[DFT (PBEsol)] wurtzite gallium nitride, tantalum diffusing interstitially, path: the lowest for long-range travel within one plane, charge +2 (remark: a rival form or path lies close; the supercell may bias an open shell's anisotropy; not checked against measurements): strain derivative of the migration barrier for biaxial strain in the (001) plane (tensile positive) = -97 meV/%, lower limit over orientations of the slope of hopping barrier versus tensile strain, uniaxial loading along [100] = -89 meV/%, highest change in migration barrier per unit tensile strain over all orientations, uniaxial stress along [100] = 63 meV/%
[scalar-relativistic r2SCAN] Ca + Fe system (two neutral atoms in free space), lowest electronic state found, spin-unrestricted: N↑ − N↓ at 1.1 Å separation = 0.00, N↑ − N↓ at 1.2 Å separation = 0.00, N↑ − N↓ at 1.3 Å separation = 0.00, N↑ − N↓ at 1.4 Å separation = 2, N↑ − N↓ at 1.5 Å separation = 2, N↑ − N↓ at 1.6 Å separation = 2
[optB88-vdW//rev-vdW-DF2] PH_ads → H_ads + P_ads on tetragonal-phase MoSi2(112), Si-terminated (remark: the same calculation in rev-vdW-DF2 missed its lab check; the surface itself rearranges; the barrier may be too low, as DFT didn't follow the whole path): Ea from the adsorbed reactant = 0.23 eV
[ωB97M-V/SMD//B3LYP-D4] cleavage of the Si–O bond by aqueous F⁻ in the Si(OH)F2-OSiH3 cluster model of SiO2, 2 further explicit waters, etchant at 1 mol/L, associative path (remark: this method missed its lab check; the change with temperature is unreliable): Gibbs free energy barrier at 80 °C (largest rise from the reactants or any preceding minimum) = 76.6 kJ/mol, log₁₀(k_TST/s⁻¹) per bond (80 °C, [etchant] = 1 M) = 1.5
[HSE06 on r2SCAN geometries] amorphous InGaZnO4 of low density (5.53 g/cm³), Zn atom (bonded to 4 O at 1.87 to 2.31 Å), defect-free, quenched sample 2 (remark: such values missed their lab check; a learned potential made the glass): ⁶⁷Zn C_Q = 42.5 MHz
[DFT (PBEsol)] ZrO2 + 9.38 at.% Cd (cation basis), orthorhombic Pbca, antipolar, with 4.69% of O sites empty to balance the dopant charge, stress-free, one quasi-random Zr29Cd3O61 cell (remark: not checked against measurements): calculated energy gap (counting any defect levels) = 3.12 eV
[r2SCAN+rVV10//rev-vdW-DF2] reaction Si(CH3)(OCH(CH2N(CH3)2)(CH3))* → dmap* + SiCH3* on Cu(111), dmap: 1-dimethylamino-2-propoxide (remark: not checked against measurements): reaction energy relative to isolated adsorbed species, without coadsorbate interactions = 0.47 eV
[rev-vdW-DF2] atomic F adsorbed on clean Ru(10-10), coverage 1.09 per nm² (remark: the same calculation in r2SCAN+rVV10 missed its lab check): E_slab+ads − E_slab − E_ads,free = -4.54 eV, adsorption energy using one-half the total energy of free F2 as the zero = -3.36 eV